First-principles data

Si-O bond scission in Si(CH3)2(OH)-OSiH3 (low-k OSG cluster model) by aqueous HF in the presence of H3PO4, 3 further explicit waters, etchant at 1 mol/L, its parts already together, an alternative to the lowest path found, associative path | ωB97M-V/SMD//B3LYP-D4 (remark: this method missed its lab check) | Δ‡G at 25 °C (greatest increase from the reactants or any preceding local minimum): 78.5 kJ/mol
Si(OH)3–CH3 + HF2⁻(aq) (Si–C cleavage, low-k SiCOH cluster model), 4 further explicit waters, etchant at 1 mol/L, an alternative to the lowest path found, direct path with no adduct | ωB97M-V/SMD//B3LYP-D4 (remark: this method missed its lab check) | Δ‡G at 25 °C (greatest increase from the reactants or any preceding local minimum): 159.2 kJ/mol
attack of aqueous OH⁻, accompanied by N(CH3)4⁺, that breaks the Ge–Ge bond of the Ge cluster model Ge(GeH3)3-GeH3, 3 further explicit waters, etchant at 1 mol/L, its parts already together, direct path with no adduct | PBE0-D3(BJ)/SMD//B3LYP-D4 (remark: this method missed its lab check; ωB97M-V's barriers for Ge and SiGe are far above those from measured etch rates) | Δ‡G at 25 °C (greatest increase from the reactants or any preceding local minimum): 106.8 kJ/mol | log10 of the Eyring rate constant per bond (s⁻¹) at 25 °C and 1 M preassociated etchant: -5.9
the aqueous cleavage of the W-O bond of WO2(OH)-OWO2OH (a cluster model of WO3) by HF2⁻, 3 further explicit waters, etchant at 1 mol/L, a path on which the metal first binds the new group | r²SCAN-D4/SMD//B3LYP-D4 (remark: this method missed its lab check; the metal has fewer neighbors than in many solids, so may react far more easily than its film; the metal may hold too few waters; ωB97M-V's barriers on metals are below measured ones; forms with a further bridge, which can be much lower, were left out) | Δ‡G at 25 °C (greatest increase from the reactants or any preceding local minimum): 52.6 kJ/mol | lg(k/s⁻¹) per bond from Eyring theory at 25 °C and c(etchant) = 1 mol/L: 3.6
breaking of the Zr-O bond in a cluster model of ZrO2, Zr(OH)3-OZr(OH)3, on reaction with F⁻ in the aqueous phase, 6 further explicit waters, etchant at 1 mol/L, a path on which the metal first binds the new group | LC-ωPBE-D3(BJ)/SMD//B3LYP-D4 (remark: this method missed its lab check; the metal has fewer neighbors than in many solids, so may react far more easily than its film; the metal may hold too few waters; ωB97M-V's barriers on metals are below measured ones; forms with a further bridge, which can be much lower, were left out) | Δ‡G at 25 °C (greatest increase from the reactants or any preceding local minimum): 54.8 kJ/mol | lg(k/s⁻¹) per bond from Eyring theory at 25 °C and c(etchant) = 1 mol/L: 3.2
aqueous cleavage of the Si-O bond of Si(OSi(OH)3)F2-OSi(OH)3 (a cluster model of SiO2) by HF2⁻, 3 further explicit waters, etchant at 1 mol/L, associative path | PBE0-D3(BJ)/SMD//B3LYP-D4 (remark: this method missed its lab check) | Δ‡G at 25 °C (greatest increase from the reactants or any preceding local minimum): 37.0 kJ/mol | lg(k/s⁻¹) per bond from Eyring theory at 25 °C and c(etchant) = 1 mol/L: 6.3
rupture of the B–O bond of B(OH)F-OSi(OH)3 (a molecular model of borosilicate glass) by the H2PO4⁻ anion in water, 3 further explicit waters, etchant at 1 mol/L, an alternative to the lowest path found, associative path | LC-ωPBE-D3(BJ)/SMD//B3LYP-D4 (remark: this method missed its lab check; rough, as a constrained structure stands in for a saddle) | Δ‡G at 25 °C (greatest increase from the reactants or any preceding local minimum): 48.4 kJ/mol
Zr-O cleavage by aqueous HO2⁻ (O-O bond preserved) in a Zr(OH)3-OZr(OH)3 cluster representing ZrO2, 3 further explicit waters, etchant at 1 mol/L, a path on which the metal first binds the new group | ωB97M-V/SMD//B3LYP-D4 (remark: this method missed its lab check; the metal has fewer neighbors than in many solids, so may react far more easily than its film; the metal may hold too few waters; ωB97M-V's barriers on metals are below measured ones; forms with a further bridge, which can be much lower, were left out) | Δ‡G at 25 °C (greatest increase from the reactants or any preceding local minimum): 42.8 kJ/mol | lg(k/s⁻¹) per bond from Eyring theory at 25 °C and c(etchant) = 1 mol/L: 5.3
Si-H cleavage, SiH(GeH3)2-H cluster for SiGe, F⁻ with NH4⁺, aqueous, 3 further explicit waters, etchant at 1 mol/L, its parts already together, associative path | ωB97M-V/SMD//B3LYP-D4 (remark: this method missed its lab check) | Δ‡G at 25 °C (greatest increase from the reactants or any preceding local minimum): 98.7 kJ/mol | log10 of the Eyring rate constant per bond (s⁻¹) at 25 °C and 1 M preassociated etchant: -4.5
water-induced Nb–N bond breaking at an oxidized niobium nitride surface under aqueous conditions (cluster model: NbO(OH)2-NHNbO(OH)2), 3 further explicit waters, in pure water, hydrolysis | PBE0-D3(BJ)/SMD//B3LYP-D4 (remark: this method missed its lab check; the metal has fewer neighbors than in many solids, so may react far more easily than its film; the metal may hold too few waters; ωB97M-V's barriers on metals are below measured ones; forms with a further bridge, which can be much lower, were left out) | Δ‡G at 25 °C (greatest increase from the reactants or any preceding local minimum): 26.2 kJ/mol | per-bond log10 TST rate (rate in s⁻¹) in water alone at T = 25 °C: 8.2
reaction Si(OH)3-OSi(CH3)3 + OH⁻ (aqueous Si–O cleavage, cluster model for silylated oxides or low-k films), 3 further explicit waters, etchant at 1 mol/L, associative path | ωB97M-V/C-PCM//B3LYP-D4 (remark: this method missed its lab check) | Δ‡G at 25 °C (greatest increase from the reactants or any preceding local minimum): 48.7 kJ/mol | lg(k/s⁻¹) per bond from Eyring theory at 25 °C and c(etchant) = 1 mol/L: 4.3
aqueous cleavage of the Si-O bond of Si(C(CH3)3)(CH3)2-OSiH3 (a cluster model of a silylated oxide or low-k film) by OH⁻, 3 further explicit waters, etchant at 1 mol/L, associative path | PBE0-D3(BJ)/SMD//B3LYP-D4 (remark: this method missed its lab check) | Δ‡G at 25 °C (greatest increase from the reactants or any preceding local minimum): 99.0 kJ/mol | lg(k/s⁻¹) per bond from Eyring theory at 25 °C and c(etchant) = 1 mol/L: -4.6
aqueous oxidation of the Si-H bond of Si(OH)-H on an edge of a ten-atom cage cut from silicon and capped with H, as on a (100) face (a cluster model of silicon) by peracetic acid with HF, 3 further explicit waters, etchant at 1 mol/L, its parts already together, multistep oxidation | ωB97M-V/C-PCM//B3LYP-D4 (remark: this method missed its lab check) | Δ‡G at 25 °C (greatest increase from the reactants or any preceding local minimum): 106.2 kJ/mol | log10 of the Eyring rate constant per bond (s⁻¹) at 25 °C and 1 M preassociated etchant: -5.8
SiH2F-SiH3 + OH⁻ + N(CH3)4⁺ (aqueous Si–Si cleavage, Si cluster model), 3 further explicit waters, etchant at 1 mol/L, its parts already together, associative path | LC-ωPBE-D3(BJ)/SMD//B3LYP-D4 (remark: this method missed its lab check; rough, as its top isn't a saddle) | Δ‡G at 25 °C (greatest increase from the reactants or any preceding local minimum): 41.0 kJ/mol | log10 of the Eyring rate constant per bond (s⁻¹) at 25 °C and 1 M preassociated etchant: 5.6
aqueous cleavage of the Si-N bond of Si(OPO(OH)2)(OH)2-NHSiH3 (a cluster model of nitride in phosphoric acid) by H2F3⁻, 3 further explicit waters, etchant at 1 mol/L, associative path | r²SCAN-D4/SMD//B3LYP-D4 (remark: this method missed its lab check; ωB97M-V's Si-N barriers are far below those from measured etch rates) | Δ‡G at 25 °C (greatest increase from the reactants or any preceding local minimum): 22.6 kJ/mol | lg(k/s⁻¹) per bond from Eyring theory at 25 °C and c(etchant) = 1 mol/L: 8.8
aqueous cleavage of the Si-O bond of Si(CH3)2-O in the ring Si(CH3)2O(SiH2O)3 (a cluster model of a low-k organosilicate) by HF with H3O⁺, 3 further explicit waters, etchant at 1 mol/L, its parts already together, direct path with no adduct | r²SCAN-D4/SMD//B3LYP-D4 (remark: this method missed its lab check) | Δ‡G at 25 °C (greatest increase from the reactants or any preceding local minimum): 88.3 kJ/mol | log10 of the Eyring rate constant per bond (s⁻¹) at 25 °C and 1 M preassociated etchant: -2.7
F⁻-assisted hydrolysis of the Si–O bond in Si(OSiH3)3-OH (SiO2 cluster model) in aqueous solution, 3 further explicit waters, etchant at 1 mol/L, an alternative to the lowest path found, associative path | ωB97M-V/C-PCM//B3LYP-D4 (remark: this method missed its lab check) | Δ‡G at 25 °C (greatest increase from the reactants or any preceding local minimum): 74.6 kJ/mol
the aqueous cleavage of the Al-N bond of Al(OH)F(H2O)-NHAl(OH)2(H2O) (a cluster model of AlN) by H3PO4, 3 further explicit waters, etchant at 1 mol/L, a path on which the metal first binds the new group | LC-ωPBE-D3(BJ)/SMD//B3LYP-D4 (remark: this method missed its lab check; rough, as its top isn't a saddle; the metal has fewer neighbors than in many solids, so may react far more easily than its film; the metal may hold too few waters; ωB97M-V's barriers on metals are below measured ones; forms with a further bridge, which can be much lower, were left out) | Δ‡G at 25 °C (greatest increase from the reactants or any preceding local minimum): 68.3 kJ/mol | lg(k/s⁻¹) per bond from Eyring theory at 25 °C and c(etchant) = 1 mol/L: 0.8
aqueous oxidation of the Si-Si bond of Si(OSiH3)(SiH3)(OH)-SiH3 (a cluster model of silicon with oxygen) by peracetic acid, 3 further explicit waters, etchant at 1 mol/L, an alternative to the lowest path found, multistep oxidation | PBE0-D3(BJ)/SMD//B3LYP-D4 (remark: this method missed its lab check) | Δ‡G at 25 °C (greatest increase from the reactants or any preceding local minimum): 72.5 kJ/mol
acid hydrolysis of the Si–Si bond in the silicon cluster model SiH(OH)2-SiH3 by H3O⁺ in aqueous solution, 3 further explicit waters, etchant at 1 mol/L, an alternative to the lowest path found, associative path | ωB97M-V/SMD//B3LYP-D4 (remark: this method missed its lab check; probably too high, as the hydronium must stay beside the bond) | Δ‡G at 25 °C (greatest increase from the reactants or any preceding local minimum): 149.6 kJ/mol
HF2⁻-mediated Sn–O bond scission in the SnO2 model cluster SnF3-OSn(OH)3 in water, 3 further explicit waters, etchant at 1 mol/L, an alternative to the lowest path found, a path on which the metal first binds the new group | ωB97M-V/SMD//B3LYP-D4 (remark: this method missed its lab check; the metal has fewer neighbors than in many solids, so may react far more easily than its film; the metal may hold too few waters; ωB97M-V's barriers on metals are below measured ones; forms with a further bridge, which can be much lower, were left out) | Δ‡G at 25 °C (greatest increase from the reactants or any preceding local minimum): 81.6 kJ/mol
aqueous cleavage of the Si-O bond of SiF-O at a bridgehead of the cage Si(OSiH2O)3SiH (a cluster model of SiO2) by F⁻, 3 further explicit waters, etchant at 1 mol/L, associative path | PBE0-D3(BJ)/SMD//B3LYP-D4 (remark: this method missed its lab check) | Δ‡G at 25 °C (greatest increase from the reactants or any preceding local minimum): 58.9 kJ/mol | lg(k/s⁻¹) per bond from Eyring theory at 25 °C and c(etchant) = 1 mol/L: 2.5
breaking of the Si-O bond in a cluster model of SiO2, Si(OH)F2-OSiH3, on reaction with F⁻ in the aqueous phase, 4 further explicit waters, etchant at 1 mol/L, associative path | ωB97M-V/C-PCM//B3LYP-D4 (remark: this method missed its lab check) | Δ‡G at 25 °C (greatest increase from the reactants or any preceding local minimum): 63.4 kJ/mol | lg(k/s⁻¹) per bond from Eyring theory at 25 °C and c(etchant) = 1 mol/L: 1.7
aqueous cleavage of the Si-O bond of Si(C(CH3)3)(OH)2-OSiH3 (a cluster model of a low-k film or a silane's monolayer) by water, 3 further explicit waters, in pure water, associative path | LC-ωPBE-D3(BJ)/SMD//B3LYP-D4 (remark: this method missed its lab check) | Δ‡G at 25 °C (greatest increase from the reactants or any preceding local minimum): 121.0 kJ/mol | per-bond log10 TST rate (rate in s⁻¹) in water alone at T = 25 °C: -8.4
the aqueous cleavage of the In-P bond of In(OH)2(H2O)-PH2 (a cluster model of InP) by HBr, 3 further explicit waters, etchant at 1 mol/L, its parts already together, a path on which the metal first binds the new group | DLPNO-CCSD(T)/CBS//B3LYP-D4 plus ωB97M-V/SMD solvation (remark: this method missed its lab check; the metal has fewer neighbors than in many solids, so may react far more easily than its film; the metal may hold too few waters; ωB97M-V's barriers on metals are below measured ones) | Δ‡G at 25 °C (greatest increase from the reactants or any preceding local minimum): 93.7 kJ/mol | log10 of the Eyring rate constant per bond (s⁻¹) at 25 °C and 1 M preassociated etchant: -3.6
aqueous cleavage of the Ge-H bond of GeH2(GeH3)-H (a cluster model of germanium) by acid hydrolysis with H3O⁺, 3 further explicit waters, etchant at 1 mol/L, direct path with no adduct | LC-ωPBE-D3(BJ)/SMD//B3LYP-D4 (remark: this method missed its lab check; ωB97M-V's barriers for Ge and SiGe are far above those from measured etch rates) | Δ‡G at 25 °C (greatest increase from the reactants or any preceding local minimum): 149.3 kJ/mol | lg(k/s⁻¹) per bond from Eyring theory at 25 °C and c(etchant) = 1 mol/L: -13.4
the aqueous cleavage of the Si-O bond of Si(OSiH3)(OH)F-OSiH3 (a cluster model of SiO2) by OH⁻ with N(CH3)4⁺, 3 further explicit waters, etchant at 1 mol/L, its parts already together, associative path | PBE0-D3(BJ)/SMD//B3LYP-D4 (remark: this method missed its lab check) | Δ‡G at 25 °C (greatest increase from the reactants or any preceding local minimum): 61.9 kJ/mol | log10 of the Eyring rate constant per bond (s⁻¹) at 25 °C and 1 M preassociated etchant: 2.0
Ge(SiH3)3–SiH3 + H3O⁺(aq) (Ge–Si acid hydrolysis, SiGe cluster model), 3 further explicit waters, etchant at 1 mol/L, dissociative path | PBE0-D3(BJ)/SMD//B3LYP-D4 (remark: this method missed its lab check; ωB97M-V's barriers for Ge and SiGe are far above those from measured etch rates) | Δ‡G at 25 °C (greatest increase from the reactants or any preceding local minimum): 206.4 kJ/mol | lg(k/s⁻¹) per bond from Eyring theory at 25 °C and c(etchant) = 1 mol/L: -23.4
the aqueous cleavage of the Si-H bond of Si(CH3)3-H (a cluster model of hydrogen-rich SiC or SiCO) by OH⁻, 3 further explicit waters, etchant at 1 mol/L, associative path | ωB97M-V/C-PCM//B3LYP-D4 (remark: this method missed its lab check) | Δ‡G at 25 °C (greatest increase from the reactants or any preceding local minimum): 86.8 kJ/mol | lg(k/s⁻¹) per bond from Eyring theory at 25 °C and c(etchant) = 1 mol/L: -2.4
Ge–Ge bond rupture on H₂O attack in aqueous medium (germanium represented by the cluster GeH2(GeH3)–GeH3), 6 further explicit waters, in pure water, direct path with no adduct | ωB97M-V/C-PCM//B3LYP-D4 (remark: this method missed its lab check; rough, as its top isn't a saddle; ωB97M-V's barriers for Ge and SiGe are far above those from measured etch rates) | Δ‡G at 25 °C (greatest increase from the reactants or any preceding local minimum): 177.6 kJ/mol | per-bond log10 TST rate (rate in s⁻¹) in water alone at T = 25 °C: -18.3
aqueous cleavage of the Ti-N bond of Ti(OH)3-NHTi(OH)3 (a cluster model of the oxidised surface of a nitride of Ti) by oxalic acid, 3 further explicit waters, etchant at 1 mol/L, a path on which the metal first binds the new group | PBE0-D3(BJ)/SMD//B3LYP-D4 (remark: this method missed its lab check; the metal has fewer neighbors than in many solids, so may react far more easily than its film; the metal may hold too few waters; ωB97M-V's barriers on metals are below measured ones; forms with a further bridge, which can be much lower, were left out) | Δ‡G at 25 °C (greatest increase from the reactants or any preceding local minimum): 31.3 kJ/mol | lg(k/s⁻¹) per bond from Eyring theory at 25 °C and c(etchant) = 1 mol/L: 7.3
Ge-H bond cleavage of cluster Ge(SiH3)3-H (SiGe model) by H2O(aq) helped by H3PO4, 3 further explicit waters, etchant at 1 mol/L, direct path with no adduct | LC-ωPBE-D3(BJ)/SMD//B3LYP-D4 (remark: this method missed its lab check; ωB97M-V's barriers for Ge and SiGe are far above those from measured etch rates) | Δ‡G at 25 °C (greatest increase from the reactants or any preceding local minimum): 152.6 kJ/mol | lg(k/s⁻¹) per bond from Eyring theory at 25 °C and c(etchant) = 1 mol/L: -13.9